Compound  Space group  Case  Functional  Remark  Result
N2H4 adsorbed on Ir(111) precovered with 1.9 (Cp) per nm²  -  1.61 nm² cell  r2SCAN+rVV10//rev-vdW-DF2  the same calculation in rev-vdW-DF2 missed its lab check on clean surfaces; the layer has a lower arrangement that the search missed  adsorption energy E_ads (negative = bound) -1.60 eV
α-cristobalite SiO2(101) surface with a single-silanol density of 4.9 nm⁻²  -  reaction O-H* + Co(EtCp)2 → O-Co(EtCp)* + EtCpH (first ligand exchange), surface supercell of 1.63 nm²  transition-state theory on r2SCAN+rVV10  this method missed its lab check on barriers; a spin crossing wasn't calculated; the products lie above the transition state  log₁₀ of the first-order rate constant for reaction from the adsorbed state, in s⁻¹, at 100 °C -2.8; log₁₀ of the first-order rate constant for reaction from the adsorbed state, in s⁻¹, at 200 °C 0.5; log₁₀ of the first-order rate constant for reaction from the adsorbed state, in s⁻¹, at 300 °C 2.6; log₁₀ of the first-order rate constant for reaction from the adsorbed state, in s⁻¹, at 400 °C 4.1
a-Ga-Zn-O (cation ratio Ga:Zn = 1:2)  -  Ga atom (bonded to 4 O; 3.46 Å from the defect) at interstitial H (charge -1; as H on metal; nearest metals Zn at 1.6 Å, Zn at 1.7 Å, Ga at 2.7 Å, Zn at 3.0 Å and Ga at 3.5 Å)  r2SCAN meta-GGA  such values missed their lab check; a learned potential made the glass; usually not the lowest form at this charge; includes a lasting rearrangement of the glass; the sign means little, as η is near 1  ⁷¹Ga quadrupolar coupling constant C_Q -16.4 MHz; asymmetry parameter η of the electric field gradient tensor 0.90
Ge(111), with one H on each top Ge atom  -  etch step (*Ge)SiH2F + HCl(g) → *GeH + SiH2ClF(g) (HCl breaking the last Si-Ge back bond), 1.25 nm² cell  HSE06-D3(BJ)//r2SCAN+rVV10 with a ωB97M-V cluster correction  not checked against measurements  ΔE_ads prior to reaction (< 0 when bound) -0.23 eV; net energy change from isolated reactants to isolated products -0.65 eV; energy change on forming the adsorbed products from the separated reactants -0.89 eV; desorption energy E_des of the volatile product 0.24 eV
Ru(EtCp)2 adsorbed on bare GaN(10-10)  -  coverage 0.55 per nm², intact  r2SCAN+rVV10  not checked against measurements; partly dissociated, with a bond stretched by over 18%  adsorption energy (negative if bound) -2.00 eV
6-atom bismuth cluster supported on hydroxylated α-Al2O3(0001) bearing 15.3 bridging OH per square nanometre  -  no chemical reaction with the support  HSE06+D3(BJ)//r2SCAN+rVV10  the same calculation in r2SCAN+rVV10 missed its lab check; the flat form isn't level  ΔE(upright or heaped − flat-lying) -1.60 eV
amorphous In-Ga-Zn-O (In:Ga:Zn = 3:1:1)  -  Zn atom (bonded to 3 O and 1 H; to 4 O without the defect; 1.82 Å from the defect) at an O vacancy holding one H (charge +1; as H on metal; the missing O was bonded to 2 In and 2 Zn; nearest metals Zn at 1.9 Å, Zn at 1.9 Å, In at 2.1 Å, In at 2.5 Å and Zn at 3.7 Å)  LAK on r2SCAN geometries  such values missed their lab check; a learned potential made the glass  QCC C_Q for Zn-67 29.3 MHz
bare Si(100), with buckled dimers (p(2×2))  -  reaction ZrCp(NMe2)3 → Zr(C5H5)(NMe2)2* + NMe2* (dissociative adsorption), 1.18 nm² cell  HSE06-D3(BJ)//r2SCAN+rVV10  its k-points omit Γ, so the gap may be too wide  calculated gap between the highest occupied and lowest unoccupied levels of the unreacted thin slab (surface states included) 0.80 eV; E_HOMO (slab, vs. vacuum, before reaction) -5.50 eV; energy of the slab's lowest unoccupied state relative to the vacuum level before reaction -4.70 eV; calculated gap between the highest occupied and lowest unoccupied levels of the thin slab bearing the adsorbed products (surface states included) 0.99 eV
TiN (titanium nitride)  Fm-3m, cubic  Sc diffusing by the vacancy mechanism, Ti-site substitutional–vacancy pair, vacancy also on the Ti site  r2SCAN meta-GGA  -  net Bader charge of the Sc atom in the transition state 1.80 e; Sc magnetic moment at the saddle point 0 Bohr magnetons; V_rel (saddle point) 4.8 Å³; shortest Sc–N separation in the transition-state geometry 1.92 Å
a-Ga-Zn-O (cation ratio Ga:Zn = 5:1)  -  O atom (neighbours Ga at 1.81 Å (which has 3 O), Ga at 1.88 Å (4 O), Ga at 1.97 Å (5 O); 1.96 Å from the defect) at an O vacancy with one H 2.3 Å away (charge 0; as H on metal; the missing O was bonded to 3 Ga; the metals nearest to the vacant site are Ga at 1.6 Å, Ga at 1.7 Å, Ga at 1.9 Å, Zn at 3.2 Å and Ga at 3.3 Å)  LAK on r2SCAN geometries  not checked against measurements; a learned potential made the glass; this form is never the stable one in HSE06  contact hyperfine parameter for O-17 -45.1 MHz; principal ¹⁷O hyperfine coupling constant of smallest magnitude -29.2 MHz; intermediate-magnitude principal value of the ¹⁷O hyperfine tensor -29.4 MHz; largest-magnitude principal value of the ¹⁷O hyperfine tensor -76.7 MHz
CH2OH on η2-CuAl(001), Al/Cu termination, axes chosen so that b < c < a  -  -  rev-vdW-DF2  this method missed its lab check  formation energy w.r.t. CH4(g) + H2O(g) + H2(g) 0.33 eV
SiHCl3* → SiHCl2* + Cl* over Si-terminated TaSi2(10-12) in the presence of 7.9 CH3O per nm²  -  A = 1.53 nm²  harmonic transition-state theory on optB88-vdW//rev-vdW-DF2  the same calculation in rev-vdW-DF2 missed its lab check on clean surfaces' barriers; the surface itself rearranges; the layer rearranges into a lower form than its reference; an adsorbed state may be short-lived; the layer has a lower arrangement that the search missed; counts from the reactant's rearranged layer; the top may be too high, as its layer is in a higher form than the reactant's; the search may have missed a lower arrangement of the layer; may include a further rebuilding of the surface; the barrier may be too low, as DFT didn't follow the whole path  decadic logarithm of the forward rate coefficient in s⁻¹ at 200 °C 4.6; decadic logarithm of the forward rate coefficient in s⁻¹ at 300 °C 6.2; decadic logarithm of the forward rate coefficient in s⁻¹ at 400 °C 7.2
splitting of Si(CH3)(OH)2–OSiH3 (a cluster mimicking low-k organosilica) at the Si–O bond by HF under aqueous conditions  -  associative pathway, 6 additional explicit waters, etchant concentration 1 mol/L  ωB97M-V/SMD//B3LYP-D4  this method missed its lab check  ΔG‡ at 25 °C (maximum rise in G from the reactants or any prior minimum) 62.3 kJ mol⁻¹; base-10 logarithm of the per-bond Eyring rate in s⁻¹ at 25 °C and an etchant concentration of 1 mol L⁻¹ 1.9; dilute-limit log k at 25 °C (k = second-order Eyring rate constant per bond in M⁻¹ s⁻¹) 1.9
V2N (vanadium nitride)  P-31m, trigonal  dissolved Ca, rich limits from the elemental reference phases or the onset of spontaneous vacancy formation, neglecting secondary compound phases  optB86b-vdW on r2SCAN geometries  the same calculation in r2SCAN missed its lab check  equilibrium activation energy Q for diffusion via V vacancies in the V-rich limit, measured from its lowest-energy site 4.98 eV; activation energy for V-vacancy-mediated diffusion at equilibrium under N-rich conditions, referenced to the most stable site 3.34 eV
layered hexagonal Zn0.67Mg0.33O doped with 16.7 cat% Sr, held flat  -  cell and ions relaxed to zero stress, single Zn24Mg16Sr8O48 SQS cell  DFT (PBEsol)  not checked against measurements  energy referenced to the wurtzite polymorph 65.6 meV per formula unit
HfC (hafnium carbide)  Fm-3m, cubic  Mn diffusing by the vacancy mechanism, Hf-site substitutional–vacancy pair, vacancy also on the Hf site  optB86b-vdW on r2SCAN geometries  not checked against measurements; a lower path may be missing; activation energies built on it missed their lab check  barrier to long-range 3D migration 4.88 eV; E_saddle,max (solute hops) − E_min (solute–vacancy pair) 4.34 eV
Dy2O3 (dysprosium oxide)  Ia-3, cubic  interstitial Ni  HSE06 hybrid DFT  a lower state may be missing; a further charge may be stable; this method missed its lab check  minimum stable charge q_min 0.00 e
amorphous In-Zn oxide (In:Zn = 1:2)  -  Zn atom (bonded to 4 O; 2.36 Å from the defect) at interstitial H (charge -1; as H on metal; nearest metals Zn at 1.6 Å, In at 2.2 Å, Zn at 2.4 Å, Zn at 3.1 Å and In at 3.3 Å)  LAK on r2SCAN geometries  such values missed their lab check; a learned potential made the glass; usually not the lowest form at this charge  QCC C_Q for Zn-67 18.6 MHz
F out-diffusion at the Al/Rh-terminated RhAl(110) surface  -  the most weakly bound atom of an adsorbed layer of 10.6 F atoms/nm² (8 per cell), with the others left on the surface, from its most stable site 2.15 to 4.3 Å deep to that on the surface  BEEF-vdW + harmonic transition-state theory on rescaled rev-vdW-DF2 geometries and vibrations  not checked against measurements; the layer reconstructs the surface, and other reconstructions may be lower; metastable, as a structure with a displaced host atom lies over 1 eV lower  log₁₀(k/s⁻¹) at 200 °C 10.1; log₁₀(k/s⁻¹) at 300 °C 10.5; log₁₀(k/s⁻¹) at 400 °C 10.8
reaction TiCp2* → Ti(cyclo[CCHCHCHCH])(Cp)* + H* on Si-terminated TiSi(210) (axes b < c < a)  -  -  harmonic transition-state theory on r2SCAN+rVV10//rev-vdW-DF2  the same calculation in rev-vdW-DF2 missed its lab check on barriers; an adsorbate's ring lies on the surface, and has nearly left its metal  log10 of the reverse reaction rate per site in s⁻¹ at unit coverages and 300 °C 6.4
R3m InGaZnO4 with 11.1% of the Zn atoms replaced by P (1.4×10²¹ cm⁻³)  -  crystalline, Ga and Zn in distinct layers, ordered neutral dopants, lattice constants fixed at pristine r2SCAN values, dopant site symmetry m, SOC neglected  HSE06 on r2SCAN geometries  not checked against measurements; the host is distorted throughout the cell; another form is close in energy, and other methods may prefer it; the valence band edge is ill-defined  calculated mean energy of the lowest dopant-induced gap band relative to the valence-band maximum 0.20 eV; calculated bottom of the lowest impurity band in the gap, above the valence band edge 0.15 eV; calculated lowest gap impurity band, upper edge above the VBM 0.25 eV; filling of the lowest impurity band in the gap 100 %; fraction on P of the lowest impurity band in the gap 0.0 %; projection onto P's neighbours of the lowest-lying in-gap impurity band 29 %
yttrium aluminum garnet (Y3Al5O12)  -  Ba atom occupying an Y lattice site, using elemental reference phases for the atomic chemical potentials  rev-vdW-DF2 with HSE06 band edges  not checked against measurements  formation energy with the Fermi level at midgap 4.43 eV; equilibrium charge state for a mid-gap Fermi level -1 e
Si-O bond breaking by HF2⁻ (aqueous, SiO_xN_y cluster model Si(OH)3-OSi(NH2)3)  -  associative pathway, 3 additional explicit waters, etchant concentration 1 mol/L  ωB97M-V/C-PCM//B3LYP-D4  this method missed its lab check  G(reactant complex) − G(separated reactants) at 25 °C 2.6 kJ mol⁻¹; Gibbs free energy of the first transition state (Si-F bond formation) relative to the separated reactants at 25 °C 40.2 kJ mol⁻¹; Gibbs free energy of the intermediate (adduct) relative to the separated reactants at 25 °C 21.3 kJ mol⁻¹; G_rel(TS2) at 25 °C (Si–O bond rupture, isolated reactants = 0) 42.9 kJ mol⁻¹; G(product complex) − G(separated reactants) at 25 °C 21.5 kJ mol⁻¹
an extra Sn atom in silicon-rich hydrogenated amorphous silicon nitride (SiN:H) with 13% H  -  charge 0, mean over cells' lowest sites  r2SCAN meta-GGA  not checked against measurements; the glass is a bond-switching model  incorporation energy with respect to bulk Sn 1.52 eV; solution energy (atomic Sn reference) -1.61 eV
Ni-Al compound Ni2Al3  P-3m1, trigonal  free-standing 1 nm thick (11-20) film, 5-layer slab  PBEsol on rescaled r2SCAN geometries  not checked against measurements  excess energy with respect to bulk at 0 K 0.316 eV/atom; effective surface energy γ_eff at 0 K (excess energy per nominal area) 1.88 J/m^2
Zn4SeS3  P-43m, cubic  Ta atom occupying a Zn lattice site, ordered phase of the alloy  DD-RSH-CAM  -  closest tantalum–sulfur distance, charge state +3 2.29 Å; Ta dopant offset from the lattice site at q = +3 0.01 Å; closest tantalum–sulfur distance, charge state +2 2.33 Å; Ta dopant offset from the lattice site at q = +2 0.04 Å; closest tantalum–sulfur distance, charge state +1 2.40 Å; Ta dopant offset from the lattice site at q = +1 0.03 Å
amorphous Ga-Zn oxide (Ga:Zn = 2:1)  -  Ga atom (bonded to 4 O; 3.28 Å from the defect) at interstitial H (charge +1; as a hydroxyl; nearest metals Ga at 2.4 Å, Zn at 2.4 Å, Ga at 2.6 Å, Ga at 3.1 Å and Ga at 3.3 Å)  LAK on r2SCAN geometries  such values missed their lab check; a learned potential made the glass  ⁷¹Ga quadrupolar coupling constant C_Q -8.7 MHz
Si dangling bond (backed by two C and one O) with added H near the interface of SiO2 on 3C-SiC(001)  -  0.8 Å into the 3C-SiC from interface 1  r2SCAN meta-GGA  one site in one model; a lower structure may be missing; the same calculation in HSE06 missed its lab check  passivation reaction energy (negative if exothermic) exchanging atoms with H2 molecules (Fermi level at mid-gap of 3C-SiC) -0.68 eV
O/Ru(0001) at θ = 1/4 ML, hcp hollow sites, (2×2)  -  band of the antisymmetric C-H stretch of CH3 bonded to N (the higher in wavenumber of 2 such; one mode per cell) at the reacting site after the step SiMe3(NMe2) → SiMe3* + NMe2*, simulation cell of 1.0 nm²  r2SCAN+rVV10  the product may have lower forms  mean bond distance of the stretching bonds 1.092 Å; longitudinal Cartesian force constant between the bonded atoms 29.8 eV/Å²
P21/c monoclinic phase of ZrO2 with Pr dopants at 18.8% of cation sites and charge-neutralizing O vacancies at 4.69% of sites  -  cell and ions relaxed to zero stress, single Zr26Pr6O61 SQS cell  DFT-LDA  not checked against measurements  ⟨ε∞⟩ 5.10
Mg on Ga's site with added H near the interface of Al2O3 on GaN(0001)  -  3.5 Å into the GaN from interface 1, the Ga face, (0001), of GaN against Al2O3  HSE06 hybrid DFT  one site in one model; its depth differs with its charge; not checked against measurements  binding energy Eb referenced to an isolated H atom, positive for a bound state, with the defect charge unchanged at 0 4.16 eV; E_bind(H) (relative to the isolated atom, εF at the VBM of GaN, positive if exothermic) 3.58 eV; binding energy with respect to free atomic hydrogen for a mid-gap Fermi level in GaN (positive means favourable) 2.88 eV; H binding energy Eb (free-atom reference, positive if bound, EF at the GaN CBM) 1.27 eV
a-HfO2 on a-InGa3Zn2O8  -  O atom (bonded to 1 H at 1.00 Å, 1 Ga at 1.88 Å and 1 In at 2.12 Å; bonded to the added H; 2.5 Å into the amorphous InGa3Zn2O8 from the interface) at a Ga vacancy with added 2 H (charge -1; 2.9 Å into the amorphous InGa3Zn2O8 from the interface) in a stack  r2SCAN ΔSCF on HSE06 geometries  atoms' shifts narrowly missed their lab check; one small model of the interface; includes a wider rearrangement of the stack  O 1s chemical shift relative to the same atom in the absence of the defect 1.30 eV